r²SCAN on r²SCAN+rVV10 geometries predicts that a C atom (in C4H10Ga; bonded to 3 H and C; one of 2 alike) of reacted GaEt3 (split into C4H10Ga (on Si and Ti) and C2H5 (on Si and Ti)) on pristine C54 TiSi2(001) (areal coverage of 0.64 per square nanometer) (remark: the thin slab distorts; the surface is metastable, as it has a lower form; other products may be lower) has a ground-state Bader charge of C of 0.09 e, a Bader charge on core-ionised C, counting the hole's positive charge of -1.09 e, a ΔN_Bader of the adsorbate (core-hole state minus ground state, overestimates charge transfer) of 0.51 and a full span of initial-state C 1s XPS shifts within the set of like atoms (highest − lowest) of 0.11 eV.
ωB97M-V//ωB97X-D3(BJ) predicts that the gas-phase dissociation SiH3(CH2SiMe3)⁺ → SiH3 + CH2SiMe3⁺ (rearranged) (remark: not checked against measurements) has a 0 K dissociation energy of 0.95 eV.
r²SCAN+rVV10 predicts that wurtzite GaN with Mg on 4.17% of the cation sites and Hf on 4.17% of the cation sites (stress-free, one quasi-random Ga44Mg2Hf2N48 cell) has a cell volume per cation of 23.01 Å³, a c/a lattice parameter ratio of 1.621 and a mean dimensionless internal parameter, u of 0.3779.
r²SCAN+rVV10 with spin–orbit coupling predicts that In adatom on free-standing monolayer h-BN (remark: the electrons may not be bound; the conduction band edge is a weakly bound state; such values missed their lab check) has a (0/-) thermodynamic transition level below the conduction band edge of 0.29 eV.
DD-PBE0 on HSE06 geometries predicts that Cu on Hf's site in monoclinic HfO2 (P21/c) (charge +1, spin 1, about C1 symmetry, nucleus: Hf with 7 O at 2.03 to 2.32 Å, 2.32 Å from the atom with the most spin) (remark: a lower, rearranged state exists; the ground state is unsure) has a Voronoi spin population of the atom of -0.015 electrons.
optB88-vdW//rev-vdW-DF2 gives the reaction Ti(CH3CH(CH3)O)2* → Ti(CH3CH(CH3)O)(CH3C(CH3)O)* + H* on N/Ti-terminated TiN(100) (remark: the same calculation in rev-vdW-DF2 missed its lab check; the barrier may be too low, as DFT didn't follow the whole path; the top lies below the separated reactants or products) a forward barrier Ea,fwd, referenced to the adsorbed reactant of 0.85 eV.
r²SCAN + transition-state theory with r²SCAN vibrations gives aluminum-on-nickel-site plus nickel monovacancy pair in Al3Ni5 (#65) (in the setting with a < b) (remark: this method missed its lab check on diffusion in compounds; a lower path may exist) a log10 of the defect diffusion coefficient along the a axis in cm²/s at 300 °C of -22.2.
DFT (r2SCAN) gives wurtzite ZnO with 2.08% of the anions replaced by S (fully relaxed Zn48O47S supercell) (remark: the same calculation in HSE06 missed its lab check) a calculated Eg (counting any defect levels) of 1.24 eV.
RPBE on r²SCAN+rVV10 geometries predicts that one Mo atom on free-standing pristine monolayer 1T-TiS2 (remark: not checked against measurements) has a through-plane migration barrier across the sheet from the landing site of 1.10 eV and a trans-sheet penetration energy barrier measured from the deepest adsorption or binding site of 1.67 eV.
HSE06+rVV10 on r²SCAN+rVV10 geometries predicts that single Rh atom on freestanding pristine monolayer 1T-HfSe2 (as adsorbed, periodic sheet model with 48 atoms) has a highest occupied eigenvalue aligned to the electrostatic vacuum potential on the atom's side of -5.79 eV and a LUMO level, with the atom-side vacuum level as zero of -4.89 eV.
transition-state theory on PBEsol predicts that a single W adatom on Rh(111) (remark: the same calculation in r2SCAN+rVV10 missed its lab check on barriers) has a rate constant k_hop(25 °C) per path, easiest direction of 38000 s⁻¹, a rate constant k_hop(100 °C) per path, easiest direction of 1.4e+06 s⁻¹, a rate constant k_hop(250 °C) per path, easiest direction of 9.1e+07 s⁻¹ and a rate constant k_hop(400 °C) per path, easiest direction of 9.1e+08 s⁻¹.
r²SCAN+rVV10//rev-vdW-DF2 predicts that the reaction Cu(Me-amd)* + O* → Cu* + CH3NC(CH3)(O)NCH3* on Cu(111) (Me-amd: N,N'-dimethylacetamidinate) (remark: the same calculation in rev-vdW-DF2 missed its lab check; no saddle was found on the path) has an energy barrier of the proposed pathway from the isolated adsorbed reactants of 1.58 eV.
r²SCAN+rVV10 gives bare r-TiO2(110) (r = rutile) (1.15 nm^2 surface supercell) (remark: sensitive to the slab's thickness) an Ev of the slab's upper half relative to E_vac of -7.93 eV and a vacuum-referenced CBM projected on the upper half of the slab of -5.29 eV.
PBEsol ΔSCF on r²SCAN+rVV10 geometries gives a surface Zr atom (bonded to 6 O, and to N of the adsorbate; 0.8 Å below the adsorbate-free surface's top heavy atom) beside the adsorbed product of the step SiMe3(NMe2) → SiMe3* + NMe2* on bare monoclinic ZrO2(-111) (coverage 0.75 per nm²) (remark: its lab check passed, but had no case like this; its calibration, in a metal, may not carry over; the product may have lower forms; less sure for a transition metal in a compound) a Zr 3d5/2 core ionization energy (relative to the vacuum level of the surface with no adsorbate, calibrated using one experimental peak) of 186.56 eV.
rev-vdW-DF2 predicts that the band of the twist of SiH2 bonded to I and O (mixed with the rock of SiH2 bonded to I and O; one mode per cell) at the reacting site before the step O-SiH2I* + H2O → O-SiH2(OH)* + HI (earlier: SiH2I2 binds at O-H and loses I as HI) on alpha-cristobalite SiO2 (101) surface carrying 4.9 × 10¹⁴ single silanols/cm² (supercell cross-section 1.6 nm²) (remark: not checked against measurements) has an IR intensity per cell with the field normal to the surface of 6.8 km/mol.
PBE0-D3(BJ)//ωB97X-D3(BJ) gives the removal of NH2 from gaseous AsH2(NH2) to leave AsH2 (remark: not checked against measurements) an energy required to break the bond at T = 0 K of 2.64 eV.